Calculated properties

BaIn (#63), (010) surface, 18.7 Å film
functional: SG4
remark: doubtful: it includes the strain energy of another functional's geometry
surface energy γ: 0.4 J m⁻²

CoNiCu6 (#156), (11-20) surface, 6.2 Å film
functional: r2SCAN+rVV10
remark: doubtful: it includes the strain energy of another functional's geometry
surface energy γ: 2.3 J m⁻²

IrAl3 (#194), (0001) surface, 15.5 Å film
functional: DFT-HSE06
remark: doubtful: it includes the strain energy of another functional's geometry
surface energy γ: 1.6 J m⁻²

V4SbSe8 (#216), (001) surface, 5.1 Å film
functional: optPBE-vdW
remark: doubtful: it includes the strain energy of another functional's geometry
surface energy γ: 0.3 J m⁻²

MoRu3Al2 (#123), (110) surface, 8.4 Å film
functional: DFT-PBEsol
remark: doubtful: this method may have relaxed the cell to another structure than the given one
surface energy γ: 2.7 J m⁻²

K2UO4 (potassium monouranate) (#139), (001) surface, 13.2 Å film
functional: MACE-MPA-0 (machine-learned potential)
surface energy γ: 0.2 J m⁻²

WTaAs3 (C2/m), (100) surface, 11.0 Å film
functional: vdW-DF3-opt1
remark: doubtful: it includes the strain energy of another functional's geometry
surface energy γ: 0.9 J m⁻²

ZrNb3CN3 (#156), (11-20) surface, 7.6 Å film
functional: DFT-HSE06
remark: doubtful: it includes the strain energy of another functional's geometry
surface energy γ: 2.8 J m⁻²

Au2PdSn (I-4m2), (100) surface, 4.1 Å film
functional: DFT-PBEsol
surface energy γ: 1.1 J m⁻²

Sc2NiIn2Sn4 (#65), (100) surface, 8.5 Å film
functional: DFT-PBEsol
surface energy γ: 1.0 J m⁻²

Pt7Au2 (#162), (0001) surface, 13.7 Å film
functional: EAM (force field)
surface energy γ: 1.6 J m⁻²

Ta2NbAsP2 (#38), (010) surface, 10.0 Å film
functional: r2SCAN+D3(BJ)-ATM+SOC
remark: doubtful: it includes the strain energy of another functional's geometry
surface energy γ: 2.9 J m⁻²

Pd3CuIn2 (P4/mmm), (101) surface, 9.2 Å film
functional: r2SCAN+SOC
surface energy γ: 1.4 J m⁻²

BaPt2In (#194), (10-10) surface, 12.0 Å film
functional: DFT-PBEsol
surface energy γ: 1.3 J m⁻²

NbV4Mn5 (#123), (110) surface, 6.1 Å film
functional: DFT-r2SCAN
remark: doubtful
surface energy γ: 2.1 J m⁻²

AcOBr (P4/nmm), (100) surface, 10.7 Å film
functional: r2SCAN+D3(BJ)-ATM
surface energy γ: 0.8 J m⁻²

Fe5GaAl4 (#123), (110) surface, 8.1 Å film
functional: MACE-MPA-0 (machine-learned potential)
surface energy γ: 1.6 J m⁻²

ScTiTaO6 (#102), (100) surface, 7.1 Å film
functional: SevenNet-0+D3(BJ) (machine-learned potential)
surface energy γ: 1.2 J m⁻²

SrZn2P2 (#139), (100) surface, 11.7 Å film
functional: DFT-PBEsol
surface energy γ: 1.0 J m⁻²

Pt5PdCu6 (P2/m), (001) surface, 13.0 Å film
functional: HSE12s
remark: doubtful: it includes the strain energy of another functional's geometry
surface energy γ: 1.4 J m⁻²

CoCuInBi (#26), (110) surface, 6.4 Å film
functional: WC
remark: doubtful: it includes the strain energy of another functional's geometry
surface energy γ: 0.7 J m⁻²

Cu2In2Sb (C2/m), (010) surface, 11.5 Å film
functional: DFT-HSE06
remark: doubtful: it includes the strain energy of another functional's geometry
surface energy γ: 0.6 J m⁻²

MgLa2Y (#99), (110) surface, 5.2 Å film
functional: SevenNet-0 (machine-learned potential)
surface energy γ: 0.4 J m⁻²

Ni4Zn (I4/m), (110) surface, 11.7 Å film
functional: DFT-PBEsol
surface energy γ: 2.8 J m⁻²

Ag8Sn (I4/mmm), (001) surface, 6.1 Å film
functional: DFT-PBEsol
surface energy γ: 1.0 J m⁻²

CoNi2Sn4 (#12), (110) surface, 7.6 Å film
functional: PET-OMat-S (machine-learned potential)
surface energy γ: 1.1 J m⁻²

Ca2Pd3 (#64), (110) surface, 9.4 Å film
functional: DFT-HSE06
remark: doubtful: it includes the strain energy of another functional's geometry
surface energy γ: 1.1 J m⁻²

MgHfSb (#129), (001) surface, 22.0 Å film
functional: HSE12
remark: doubtful: it includes the strain energy of another functional's geometry
surface energy γ: 0.6 J m⁻²

Ba2Y2O5 (#12), (010) surface, 4.3 Å film
functional: DFT-r2SCAN
surface energy γ: 0.6 J m⁻²

Cs2RuCl6 (caesium hexachlororuthenate(IV)) (#225), (110) surface, 14.3 Å film
functional: DFT-r2SCAN
remark: doubtful: the reference from which the result counts may be unsound
surface energy γ: 0.1 J m⁻²

In2Ga2N3As (#160), (11-20) surface, 5.3 Å film
functional: PET-OMat-S (machine-learned potential)
surface energy γ: 0.8 J m⁻²

ZrPt4Pd (Cmcm), (010) surface, 5.9 Å film
functional: PET-OMAD-S (machine-learned potential)
surface energy γ: 2.3 J m⁻²